Calculated properties

Within r²SCAN+rVV10, Ag6SbBr12 [R-3] is found to have an EFG V_zz (Ag) of 4.38 ×10²¹ V/m², an asymmetry parameter of the electric field gradient at Ag of 0.38, an EFG V_zz (Sb) of 1.49 ×10²¹ V/m², an asymmetry parameter of the electric field gradient at Sb of 0.00, a modulus of the antimony nuclear quadrupole coupling e²Qq/h of 19.6 MHz and a position of the highest-frequency peak in the antimony NQR spectrum of 5.88 MHz.